Computed values

At the r2SCAN+rVV10 level, single Mn atom on free-standing ML 1H-MoSe₂ with a pair of nearest-neighbour vacant Se columns (at its most stable site) shows a d⊥ from the sheet mid-plane of 1.82 Å, a Bader effective charge of Mn, positive for electron loss of 0.88 e, an atomic moment of manganese by Hirshfeld analysis of 4.22 μB, a total magnetic moment of 5 μB, a d_min(Mn–Se) of 2.49 Å and a d_min(Mn–Mo) of 2.68 Å.
According to r2SCAN+rVV10, single Sn atom on Se-deficient freestanding monolayer 1T-PtSe₂, with a closest pair of Se atoms removed from the top and bottom surfaces (at its most stable site) has a d⊥ from the sheet mid-plane of 1.15 Å, a Bader effective charge of Sn, positive for electron loss of 0.95 e, an atomic moment of tin by Hirshfeld analysis of 0.00 μB, a total magnetic moment of 0.0 μB and a d_min(Sn–Pt) of 2.52 Å.
At the r2SCAN+rVV10 level, Zn adatom on a free-standing 1H-MoTe₂ monolayer with a V_Te2 column vacancy (top and bottom Te of the same column missing) (adatom at its binding site) (remark: this method missed its lab check) shows a d⊥ from the sheet mid-plane of 1.83 Å.
According to r2SCAN+rVV10, a single S atom on pristine freestanding graphene (where it comes down on the surface) has an absolute height relative to the sheet midplane of 1.98 Å, a Bader net charge Q_S of -0.11 e, a local moment of S in the PAW sphere of 0.00 μB, a distance d(S–C) from the guest S to the sheet's closest C of 1.90 Å, a maximal single-atom displacement in the host sheet of 0.49 Å and a total spin magnetic moment of 0.00 μB.
According to r2SCAN+rVV10, single Cd atom on Se-deficient freestanding monolayer 1T-HfSe₂, with a closest pair of Se atoms removed from the top and bottom surfaces (adatom at its binding site) (remark: this method missed its lab check) has a d⊥ from the sheet mid-plane of 1.78 Å.
According to r2SCAN+rVV10, one In atom adsorbed on 2% biaxially tensile-strained free-standing pristine monolayer h-BN (at the transition state for crossing the sheet) has a d⊥ from the sheet mid-plane of 0.70 Å, a Bader effective charge of In, positive for electron loss of 1.15 e, an atomic moment of indium by Hirshfeld analysis of 0.09 μB, a total magnetic moment of 1 μB, a d_min(In–N) of 2.06 Å and a d_min(In–B) of 2.13 Å.
At the r2SCAN+rVV10 level, single V atom on S-deficient freestanding monolayer 1T-TiS₂, with a closest pair of S atoms removed from the top and bottom surfaces (at the transition state for crossing the sheet) shows a d⊥ from the sheet mid-plane of 0.37 Å, a Bader effective charge of V, positive for electron loss of 1.19 e, an atomic moment of vanadium by Hirshfeld analysis of 2.30 μB, a total magnetic moment of 5 μB, a d_min(V–S) of 2.31 Å and a d_min(V–Ti) of 2.81 Å.
At the r2SCAN+rVV10 level, one In atom on free-standing pristine monolayer 1H-WSe2, at 4% biaxial tension (where it lands) (remark: this method missed its lab check) shows a d⊥ from the sheet mid-plane of 3.77 Å.
According to r2SCAN+rVV10, single Cs atom on S-deficient freestanding monolayer 1T-TiS₂, with a closest pair of S atoms removed from the top and bottom surfaces (adatom at its binding site) (remark: this method missed its lab check) has a d⊥ from the sheet mid-plane of 3.23 Å.
At the r2SCAN+rVV10 level, one N guest atom on suspended monolayer graphene with a six-vacancy pore (one ring) (where it comes down on the surface) shows an absolute height relative to the sheet midplane of 0.01 Å, a Bader net charge Q_N of -0.97 e, a local moment of N in the PAW sphere of 0.00 μB, a distance d(N–C) from the guest N to the sheet's closest C of 1.41 Å, a maximal single-atom displacement in the host sheet of 0.33 Å and a total spin magnetic moment of 0.00 μB.
At the r2SCAN+rVV10 level, a single H atom on suspended graphene containing a double vacancy (where it comes down on the surface) shows an absolute height relative to the sheet midplane of 1.28 Å, a Bader net charge Q_H of 0.10 e, a local moment of H in the PAW sphere of 0.00 μB, a distance d(H–C) from the guest H to the sheet's closest C of 1.10 Å, a maximal single-atom displacement in the host sheet of 0.35 Å and a total spin magnetic moment of 0.00 μB.
According to r2SCAN+rVV10, V adatom on free-standing graphene with a F-passivated six-atom pore (one ring missing), one F on each of the 6 rim atoms (adatom at its binding site) (remark: this method missed its lab check) has a d⊥ from the sheet mid-plane of 1.80 Å.
At the r2SCAN+rVV10 level, free-standing defect-free graphene with one Mn adatom, at 2% biaxial tensile strain (at the transition state for crossing the sheet) shows a d⊥ from the sheet mid-plane of 0.14 Å, a Bader effective charge of Mn, positive for electron loss of 1.22 e, an atomic moment of manganese by Hirshfeld analysis of 2.68 μB, a total magnetic moment of 3 μB, a d_min(Mn–C) of 1.80 Å and an E_def of the sheet of 11.58 eV.